Formula  Case  Functional  Remark  Irreversible energy change: relaxed slab with the He and all ejecta at rest, over the untouched slab and the free projectile [eV]
bare W(100)  one impact of a neutral 25 eV He atom, incident along the normal, on a line that passes 1.63 Å from W at the top and 1.06 Å from W 1.5 Å below the top, slab at 0 K  r2SCAN+rVV10 on r2SCAN geometries  not checked against measurements; a longer run might end differently; the slab is thin for this impact; one trajectory, not a mean  5.86